First-principles data

Task: estimate the DFT (PBEsol) result for TaNb3O8 (space group Cmmm).
Answer: enthalpy of formation -2.6 eV/atom

Task: estimate the DFT (r2SCAN) result for NbW3Se8 (space group Imm2, no. 44) (remark: doubtful: it includes the strain energy of another functional's geometry).
Answer: enthalpy of formation -0.7 eV/atom

Task: estimate the LAK result for Si3Sb4 (space group Fd-3m) (remark: doubtful: it includes the strain energy of another functional's geometry).
Answer: enthalpy of formation 0.5 eV/atom

Task: estimate the r²SCAN+D3(BJ) result for In4Te2SeS (space group P3m1, no. 156) (remark: doubtful: it includes the strain energy of another functional's geometry).
Answer: enthalpy of formation -0.5 eV/atom

Task: estimate the MACE-MPA-0 (machine-learned potential) result for ThGa2C (space group R-3m, no. 166).
Answer: enthalpy of formation 0.1 eV/atom

Q: What does revPBE+D3(BJ) give for Cs2HgBiCl6 (space group P4/mmm, no. 123) (remark: doubtful: it includes the strain energy of another functional's geometry)?
A: The enthalpy of formation is -1.4 eV/atom.

Q: What does DFT (PBEsol) give for Ti3NiSi4 (space group Pm, no. 6)?
A: The enthalpy of formation is -0.6 eV/atom.

Q: What does DFT (PBEsol) give for ordered TiSi0.5Ge0.5 (space group Pmma, no. 51)?
A: The enthalpy of formation is -0.4 eV/atom.

Q: What does DFT (r2SCAN) give for MgSnN2 (space group P3m1) (remark: doubtful: it includes the strain energy of another functional's geometry)?
A: The enthalpy of formation is -0.4 eV/atom.

In the lab, AgGaS2 (I-42d) shows a formation enthalpy of -302.8 kJ/mol (298 K, EMF).
Task: estimate the r²SCAN+D3(BJ) result for AgGaS2 (space group P-6m2, no. 187).
Answer: enthalpy of formation -0.2 eV/atom

Q: What does DFT (PBE) give for FeRhNi2 (space group Fm-3m, no. 225) (remark: doubtful: a missing or small moment may come from starting with too little spin, or none)?
A: The enthalpy of formation is 0.3 eV/atom.

Task: estimate the SevenNet-0 (machine-learned potential) result for PbZn4S5 (space group R3m, no. 160).
Answer: enthalpy of formation -0.7 eV/atom

Q: What does DFT (r2SCAN) give for TiSiC2 (space group P3m1)?
A: The enthalpy of formation is -0.3 eV/atom.

Q: What does DFT (PBE) give for K2NiF4-type Ba2ZrO4?
A: The enthalpy of formation is -3.1 eV/atom.

Q: What does WC give for BaSrHf2O6 (space group Amm2, no. 38) (remark: doubtful: it includes the strain energy of another functional's geometry)?
A: The enthalpy of formation is -3.6 eV/atom.

Q: What does DFT (r2SCAN) give for GaInO3 (space group R-3c, no. 167)?
A: The enthalpy of formation is -1.8 eV/atom.

Q: What does DFT (PBEsol) give for PbGe2Te3 (space group Immm, no. 71)?
A: The enthalpy of formation is -0.2 eV/atom.

Task: estimate the SevenNet-l3i5 (machine-learned potential) result for BiAsSe4 (space group I41/a).
Answer: enthalpy of formation 0.0 eV/atom

Task: estimate the DFT (r2SCAN) result for RuCoPdSi6 (space group I4mm) (remark: doubtful: it includes the strain energy of another functional's geometry).
Answer: enthalpy of formation -0.3 eV/atom

Task: estimate the PET-OMat-S (machine-learned potential) result for L21 TiRu2Al.
Answer: enthalpy of formation -0.7 eV/atom

Task: estimate the DFT (PBEsol) result for Mg2Zn3Te5 (space group R3m).
Answer: enthalpy of formation -0.6 eV/atom

Task: estimate the DFT (PBEsol) result for 2H delafossite AuAlO2.
Answer: enthalpy of formation -2.0 eV/atom

Task: estimate the PET-OMat-S (machine-learned potential) result for Fe2Ru2Ni (space group I4mm).
Answer: enthalpy of formation 0.1 eV/atom

Task: estimate the DFT (PBE) result for ordered Ta0.25Nb0.75S2 (space group Cmmm, no. 65) (remark: doubtful: it includes the strain energy of another functional's geometry).
Answer: enthalpy of formation -0.9 eV/atom

Task: estimate the DFT (PBE) result for LuEr2Mn2Si3 (space group Cmcm, no. 63).
Answer: enthalpy of formation -0.6 eV/atom

Task: estimate the revPBE result for In3ScN4 (space group Pm) (remark: doubtful: it includes the strain energy of another functional's geometry).
Answer: enthalpy of formation -0.2 eV/atom

Task: estimate the DFT (PBEsol) result for Ge2SiN4 (space group Pm).
Answer: enthalpy of formation -0.5 eV/atom

Task: estimate the DFT (PBE) result for Ta2GeC (space group Immm, no. 71).
Answer: enthalpy of formation -0.2 eV/atom

Task: estimate the DFT (r2SCAN) result for SnHgS2 (space group P-4m2).
Answer: enthalpy of formation -0.1 eV/atom

Task: estimate the revPBE result for Ni4HCl (space group P2/m, no. 10).
Answer: enthalpy of formation 0.2 eV/atom

Task: estimate the DFT (PBEsol) result for KNa2AsO4 (space group I-42m, no. 121).
Answer: enthalpy of formation -1.8 eV/atom

Task: estimate the PET-OMat-S (machine-learned potential) result for WIrAl3 (space group I4mm).
Answer: enthalpy of formation -0.3 eV/atom